{"formula": "the (011) surface of antipolar orthorhombic (Pbca) ZrO2", "case": "long axis a, bare, lowest termination found", "xc": "r²SCAN+rVV10", "remark": "not checked against measurements", "surface energy [J/m²]": 1.95}
{"formula": "Si–O scission by HF2⁻(aq) at the Si(OH)2-O linkage of the ring cluster Si(OH)2O(SiH2O) representing strained SiO2", "case": "1 M etchant, 3 more waters treated explicitly, associative channel", "xc": "ωB97M-V/SMD//B3LYP-D4", "remark": "this method missed its lab check; the change with temperature is unreliable", "largest free energy barrier at 80 °C measured from the reactants or any preceding minimum [kJ mol⁻¹]": 29.8, "log10 k (Eyring, per bond, k in s⁻¹, 80 °C, 1 M etchant)": 8.5}
{"formula": "gas-phase dissociative ionization e⁻ + HMe-amd → Me-amd⁺ (rearranged) + H + 2 e⁻", "case": "parent molecule: N,N'-dimethylacetamidine", "xc": "B2GP-PLYP-D3(BJ)//ωB97X-D3(BJ)", "remark": "this method's mean absolute error is over its lab check's limit", "thermodynamic threshold (T = 0 K) [eV]": 12.15}
{"formula": "Si(111) whose top-layer Si atoms each carry one H", "case": "etch step (*Si)GeI3 + I2(g) → *SiI + GeI4(g) (I2 breaking the last Ge-Si back bond), 1.15 nm² surface cell", "xc": "ωB97M-V//r²SCAN+rVV10", "remark": "not checked against measurements", "net reaction energy including product desorption, relative to the separated reactants [eV]": -1.08}
{"formula": "adlayer of EtCp on Ni(111)", "case": "surface cell area 1.32 nm²", "xc": "r²SCAN+rVV10//rev-vdW-DF2", "remark": "not checked against measurements; a forced packing, past saturation; its magnetic state may differ from rev-vdW-DF2's", "mean energy of formation per adsorbate from CH4(g) and H2(g) at 3.8 per nm² [eV]": 6.91}
{"formula": "YSi in amorphous form", "case": "liquid-quenched", "xc": "PBEsol", "remark": "a learned potential made the glass", "typical nearest Si–Si distance [Å]": 2.42, "typical distance from Si to its nearest Y neighbor [Å]": 2.82, "typical nearest Y–Y distance [Å]": 3.38}
{"formula": "Al2O3 layer on the (110) surface of In0.5Ga0.5As", "case": "Ga atom (bonded to 3 As at 2.43 to 2.46 Å; 1.1 Å into the In0.5Ga0.5As from the interface) in a stack", "xc": "PBEsol ΔSCF on HSE06 geometries", "remark": "atoms' shifts narrowly missed their lab check; one small model of the interface; the alloy is an ordered stand-in", "Ga 2p BE shift (reference: mean peak position inside the In0.5Ga0.5As) [eV]": 0.25, "initial-state Ga 2p binding-energy shift with respect to the average line position in the In0.5Ga0.5As interior [eV]": 0.13, "core-hole screening contribution to the Ga 2p shift with respect to the average line in the interior of the In0.5Ga0.5As [eV]": 0.12}
{"formula": "amorphous HfO2 with 6.7 OH per nm²", "case": "reaction HfCl4 → HfCl3* + Cl* at a full inhibitor layer of ethanethiol (bound by EtSH + OH* → C2H5S* + H2O; 3.3 per nm²), 1.19 nm² cell, gas at 10 Pa", "xc": "transition-state theory on HSE06-D3(BJ)//r²SCAN+rVV10", "remark": "not checked against measurements; from a constrained structure, not a true saddle; one patch of a glass that a learned potential made; the top may be a constrained point on the way into the layer; with estimated vibrations", "base-10 logarithm of the unimolecular rate constant from the adsorbed state in s⁻¹ at 250 °C": 1.9}